DFT results

| crystal | space group | case | theory | remark | result |
|---|---|---|---|---|---|
| tetragonal SrCaS$_{2}$ | P4/nmm, #129 | T = 600 K | r2SCAN+rVV10 | - | lattice thermal conductivity 4.7 W/(m K); isotopically pure lattice thermal conductivity 4.8 W/(m K); lattice thermal conductivity in 100 nm grains 3.2 W/(m K); lattice thermal diffusivity 2.9 mm²/s; isochoric heat capacity 1.62 MJ/(m³ K); heat capacity weighted anharmonic linewidth percent of frequency 2.8 |
| monoclinic Ag$_{3}$PdSc$_{3}$O$_{8}$ | C2/m, #12 | - | HSE | - | electronic permittivity 4.80; refractive index 2.19; birefringence 0.178; reflectance below the gap 0.139; electronic polarisability 28.5 Å³ per formula unit |
| monoclinic Ca$_{2}$NbVO$_{6}$ | P2$_{1}$/c, #14 | - | r2SCAN+U and HSE06 | - | highest polar longitudinal frequency 784 cm-1 |
| tetragonal AgGaSnSe$_{4}$ | I-4, #82 | - | r2SCAN+rVV10 and r2SCAN | signs depend on the cell's orientation | piezoelectric strain coefficient (d14) 6.7 pC/N; piezoelectric strain coefficient (d15) -1.1 pC/N; piezoelectric strain coefficient (d31) 0.9 pC/N; piezoelectric strain coefficient (d36) 6.7 pC/N |
| tetragonal tin(IV) fluoride | I4/mmm, #139 | T = 300 K | r2SCAN+rVV10 | - | lattice thermal conductivity within one 100 nm grain (a) 6.9 W/(m K); lattice thermal conductivity within one 100 nm grain (b) 6.9 W/(m K); lattice thermal conductivity within one 100 nm grain (c) 1.9 W/(m K) |
| monoclinic SrFe$_{3}$O(PO$_{4}$)$_{3}$ | P2$_{1}$/m, #11 | T = 300 K | r2SCAN+U | - | lattice thermal conductivity (a) 1.8 W/(m K); lattice thermal conductivity (b) 4.0 W/(m K); lattice thermal conductivity (c) 1.7 W/(m K) |
| SmCo3Ga2 | P6/mmm | - | r²SCAN | - | mean phonon frequency (Sm) 101 cm-1; mean phonon frequency (Co) 177 cm-1; mean phonon frequency (Ga) 164 cm-1 |
| Sr(NO3)2 | Pa-3 | - | r²SCAN | without LO-TO splitting | highest zone-center phonon frequency 1460 cm-1 |